Computed values

crystal & symmetry & system & theory & surface energy averaged over both terminations [J m-2] & mean direction-averaged surface stress (tensile positive) [N/m] \\
\hline
(110) orthorhombic Y$_{5}$Ir$_{2}$In$_{4}$ surface & Pbam & half a plane of In termination above YIr and, on the other side, half a plane of In termination above In & DFT-r2SCAN & 1.21 & 0.3 \\